First-principles data

formula  symmetry  system  theory  remark  result
2H-aluminum nitride  -  Cr atom occupying an Al lattice site, charge -1, 4 unpaired electrons, no free-carrier scattering, averaged over directions  PBEsol (partly with r2SCAN force constants) + T-matrix and Boltzmann transport  the same calculation in r2SCAN missed its lab check on dopants that give free carriers; the defect's scattering is probably a little low; leaves out scattering by the defect's spin or reorientation; sensitive to a small gap between the defect's levels  critical defect density n_c for a 10% loss of lattice thermal conductivity (LTC) at room temperature 2.6e+18 cm^-3; critical defect density n_c for a 50% loss of lattice thermal conductivity (LTC) at room temperature 4.8e+19 cm^-3
bixbyite indium oxide  -  La atom occupying an In lattice site, C2-symmetric In site, charge +2, no free-carrier scattering  HSE06 (partly with r2SCAN force constants) + T-matrix and Boltzmann transport  the same calculation in r2SCAN missed its lab check on dopants that give free carriers; the defect's scattering is probably a little low  critical defect density n_c for a 10% loss of lattice thermal conductivity (LTC) at room temperature 1.6e+19 cm^-3; critical defect density n_c for a 50% loss of lattice thermal conductivity (LTC) at room temperature 2.8e+20 cm^-3
beta-Ga2O3  C2/m  Mn on Ga's site, octahedral Ga site, charge +1, 3 unpaired electrons, no free-carrier scattering, averaged over directions  r2SCAN + T-matrix and Boltzmann transport  this method missed its lab check on dopants that give free carriers; the defect's scattering is probably a little low; leaves out scattering by the defect's spin or reorientation  critical defect density n_c for a 10% loss of lattice thermal conductivity (LTC) at room temperature 2.3e+20 cm^-3
beta-silicon nitride  No. 176  Fe interstitial, neutral, 2 unpaired electrons, averaged over directions  r2SCAN + T-matrix and Boltzmann transport  this method missed its lab check; leaves out scattering by the defect's spin or reorientation; may not be converged in the phonon mesh; this method makes the pure crystal's conductivity far too high; a defect's relative effect may be much too large; rough, as an atom is too loosely held to be harmonic  critical defect density n_c for a 10% loss of lattice thermal conductivity (LTC) at room temperature 8.5e+18 cm^-3; critical defect density n_c for a 50% loss of lattice thermal conductivity (LTC) at room temperature 1.8e+20 cm^-3
zinc-blende Ge0.5Si0.5  -  Fe atom occupying a Si lattice site, ordered model, charge -2, 4 unpaired electrons, no free-carrier scattering  PBEsol (partly with r2SCAN force constants) + T-matrix and Boltzmann transport  the same calculation in r2SCAN missed its lab check on dopants that give free carriers; leaves out scattering by the defect's spin or reorientation; the real, disordered material conducts heat much less well; sensitive to a small gap between the defect's levels  critical defect density n_c for a 10% loss of lattice thermal conductivity (LTC) at room temperature 1.5e+18 cm^-3; critical defect density n_c for a 50% loss of lattice thermal conductivity (LTC) at room temperature 3.8e+19 cm^-3